Calculated properties

formula & symmetry & system & method & remark & result \\
\hline
β-MgCl2 & P-3m1 & +1% biaxial strain in the (0001) plane & rVV10 & - & hole mass (harmonic mean over directions) 1.134 m_e; energy relative to the unstrained cell 1.172 meV/atom; mean in-plane stress, positive in tension 0.828 GPa \\
HfZr3O8 & Amm2 & -0.5% biaxial strain in the (010) plane & rSCAN & doubtful & hole mass (harmonic mean over directions) 1.550 m_e \\
Sr₃SO₆ & Cmcm, #63 & under 2 GPa pressure & PBE & doubtful & hole mass (harmonic mean over directions) 1.446 m_e \\
alpha-Sr₃P₂O₈ & R3̄m, #166 & - & LDA & - & hole mass (harmonic mean over directions) 1.824 m_e \\
CdZnTe₂ & P3m1, #156 & uniaxial [11̄00] strain of +1.6%, laterally clamped & PBE & - & hole mass (harmonic mean over directions) 0.199 m_e \\
In2SeS & Pmn21 & - & r2SCAN & - & hole mass (harmonic mean over directions) 0.679 m_e \\
Sr2CaZr2O7 & I4mm & - & vdW-DF-cx & - & hole mass (harmonic mean over directions) 1.367 m_e \\
Ga₅P₂As₃ & R3m, #160 & - & PBEsol & - & hole mass (harmonic mean over directions) 0.131 m_e \\
AlB3N4 & Imm2 & at 3 GPa & GFN1-xTB (tight binding) & doubtful & hole mass (harmonic mean over directions) 1.316 m_e \\
Mg₂Ge₂N₃Cl₃ & R3, #146 & - & r2SCAN & - & hole mass (harmonic mean over directions) 1.373 m_e \\
aluminum nitride (AlN) & - & - & PBE & - & hole mass (harmonic mean over directions) 0.658 m_e \\
orthorhombic calcium hafnate & - & +1% biaxial strain parallel to (100) & PBE & - & hole mass (harmonic mean over directions) 0.883 m_e \\
K2ZrO3 & Pnma & +6.75% shear strain between [001] and [010] & LDA & - & hole mass (harmonic mean over directions) 2.471 m_e \\
GeSi₃ & Cm, #8 & - & PBEsol & - & hole mass (harmonic mean over directions) 0.184 m_e \\
Sr₂HfPbO₆ & P4/mmm, #123 & - & LAK & doubtful & hole mass (harmonic mean over directions) 0.605 m_e \\
Mg3PAs & Cmme & - & PBE & - & hole mass (harmonic mean over directions) 0.475 m_e \\